DFT results

optB88-vdW gives a Ni_{Co} center in B2 cobalt aluminide [Pm-3m, No. 221] (site fraction 1/16) a DOS within ~0.4 eV of E_F of 0.513 states/eV per atom.

GAM predicts that Ba1 Fe2 H6 [P6/mmm, No. 191] has a net magnetic moment μ of 0.58 μB per atom.

PBEsol gives a (010) slab of Cu3 F2 O2 [P21/c, No. 14] (9.0-Å-thick slab) (remark: doubtful: the cell isn't fully relaxed) a work function Φ of 5.67 eV.

OFR2 gives In2 Mg1 O6 Sn1 [R3, No. 146] an E_f of -1.94 eV per atom.

HSE06 gives a (001) slab of Au2 I4 Rb1 Tl1 [I222, No. 23] (13.0-Å-thick slab) a calculated minimum direct band gap of 3.883 eV.

HSE06 predicts that In5 S7 [C2/m, No. 12] (remark: doubtful: it includes the strain energy of another functional's geometry) has an E_f of -0.57 eV per atom.

HSE06 predicts that TiTaMo4 [Cmmm] has a DOS within ~0.4 eV of E_F of 0.508 states/eV per atom.

PET-OMat-S (machine-learned potential) gives Co1 Ga1 Mo4 S6 Se2 [R3m, No. 160] a Hill-averaged shear modulus G_H of 43.71 GPa, a Hill Young's modulus E_H of 116.3 GPa, a frequency of the highest optical mode at Γ in the computed cell of 508.6 cm⁻¹, an excess enthalpy over a mechanical mixture of F-43m Mo4CoGaS8 and F-43m Mo4CoGaSe8 of 8.586 meV per atom, a ν_VRH of 0.330 and a polycrystalline P-wave velocity of 5.529 km/s.

HSE06 gives an Au_{Rh} center (site 4 of 4) in Pt4 Rh7 Ru1 [P-3m1, No. 164] (dopant: Au, 3.57%) a DOS within ~0.4 eV of E_F of 1.012 states/eV per atom.

r2SCAN+rVV10 gives an Au_{Sb} center in tetradymite-type Sb2SeTe2 (site fraction 1/14) a cell length a of 4.178 Å, a lattice constant c of 30.44 Å, a mean dopant–neighbour distance over the 6 closest atoms of 3.308 Å and a ΔV_atom/V_atom of -0.914 %.

r2SCAN predicts that a Cu_{Pt} center in Pt1 Si3 Y2 [P6/mmm, No. 191] (site fraction 1/4) has an energy of substitution of 1.93 eV.

PBEsol gives Rh3 W2 Zn1 [P4/mmm, No. 123] (remark: without LO-TO splitting) a highest phonon wavenumber at q = 0 (without LO–TO splitting) of 239 cm⁻¹.

r2SCAN gives the (001) surface of Na3BrI2 [Immm] (13.3 Å film) a surface energy of 0.21 J m-2.

MACE-MPA-0 (machine-learned potential) predicts that C4 Cr1 Mo2 W1 [Imm2, No. 44] has an E_f of -0.04 eV per atom.

r2SCAN+D4 predicts that a neutral v_{As} center (site 2 of 4) in As4 Ga7 P3 [R3m, No. 160] (cell size N_atoms = 42) (remark: doubtful: the moment doesn't fit the electron count, so bands are partly filled on this k-mesh) has a cell spin magnetic moment of 0.625 μB and a maximum atom-resolved spin moment of 0.062 μB.

HSEsol predicts that a neutral v_{C} center (site 8 of 8) in ordered Hf0.625Zr0.375C [P3m1, No. 156] (cell size N_atoms = 48) has a DOS within ~0.4 eV of E_F of 0.194 states/eV per atom.

HSE06+D3(BJ) gives an ultrathin sheet of Bi2 F12 Zn1 [P-1, No. 2] (2 layers thick) a calculated minimum direct band gap of 4.423 eV.

TM gives Ni1 Pb1 Th1 [F-43m, No. 216] (remark: doubtful: it includes the strain energy of another functional's geometry) an E_f of -0.46 eV per atom.

r2SCAN predicts that a (11-20) slab of In5 N4 P1 [R3m, No. 160] (5.4-Å-thick slab) has an EA of 4.53 eV.

HSE06 gives Au1 B1 Pd3 Y1 [P6/mmm, No. 191] a DOS within ~0.4 eV of E_F of 0.309 states/eV per atom.

PBEsol predicts that the (0001) surface of AmCl3 [P63/m] (6.2 Å film) has a surface energy of 0.41 J m-2.

MACE-MPA-0 (machine-learned potential) predicts that a neutral v_{Ti} center in Al2 Bi1 O6 Ti1 [R3, No. 146] (40-site supercell, all Δμ = 0 relative to the elemental phases) has a defect formation energy of 1.72 eV.

r2SCAN gives Ba3LaAu4 [P4/mmm] a cell length a of 3.921 Å and a lattice constant c of 15.86 Å.

LDA gives a (10-10) slab of Cu1 Ga1 U1 [P63/mmc, No. 194] (15.8-Å-thick slab) a surface energy of 1.80 J m-2.

MS-PBEl gives a neutral Al_{i} center in Al1 In2 [Fddd, No. 70] (cell size N_atoms = 36) a DOS within ~0.4 eV of E_F of 0.423 states/eV per atom.

r2SCAN gives a neutral N_{i} center in Al4 Ga2 N5 P1 [P3m1, No. 156] (36-site supercell, all Δμ = 0 relative to the elemental phases) a defect formation energy of -0.58 eV.

LDA gives Ca6 Mo1 O12 W1 [R-3, No. 148] (remark: doubtful: it includes the strain energy of another functional's geometry) an E_f of -3.24 eV per atom.

r2SCAN+D3(BJ) predicts that an I_{Se} center (site 2 of 4) in 4Hc-tantalum diselenide [P63mc, No. 186] (site fraction 1/24) has a cell length a of 3.455 Å, a lattice constant c of 25.81 Å, a mean dopant–neighbour distance over the 3 closest atoms of 2.830 Å and a ΔV_atom/V_atom of 1.084 %.

PBEsol gives a (010) slab of fergusonite lutetium niobate [C2/c, No. 15] (5.4-Å-thick slab) a surface energy of 1.33 J m-2.

r2SCAN+SOC predicts that a Zr_{Sn} center in ζ′-Au5Sn (site fraction 1/4) has an energy of substitution of -1.95 eV.

DD-r2SCANH gives a Se_{Cl} center (site 2 of 3) in Bi1 Cl6 Y1 [C2, No. 5] (site fraction 1/24) (remark: doubtful) a calculated largest gap near E_F of 3.394 eV.

HISS predicts that an ultrathin sheet of Br4 Cr1 Li1 [P2/m, No. 10] (3 layers thick) has a calculated energy band gap of 2.91 eV.